DFT results

According to DFT (r2SCAN), AgLaZn2 (Pnma, No. 62) has an electronic DOS at the Fermi energy of 0.71 per eV per atom.
At the DFT (r2SCAN) level, PtTi2 (I4/mmm, No. 139) shows a C11 of 264 GPa, a C12 of 136 GPa, a C13 of 135 GPa, a C33 of 229 GPa, a C44 of 101 GPa and a C66 of 88.5 GPa.